Calculated properties

- orthorhombic Zr5C4N (Immm): r²SCAN+D3(BJ)-ATM mean density of states in a window of roughly ±0.2 eV centred on E_F 0.156 states/eV per atom
- TiV2C (Cmcm), (010) surface, 13.0 Å film: r2SCAN meta-GGA mean density of states in a window of roughly ±0.2 eV centred on E_F 0.738 states/eV per atom